Simulation summary

Ga6IrRu5 (Immm) by r²SCAN → plasma energy ħω_p 6.26 eV, root-mean-square Fermi velocity 4.83 ×10⁵ m/s, ρ·λ 7.42 ×10⁻¹⁶ Ω m², lowest Drude plasma frequency 5.93 eV, ω_p,max 6.53 eV, resistivity scaling figure of merit ρλ for the best axis 7.17 ×10⁻¹⁶ Ω m²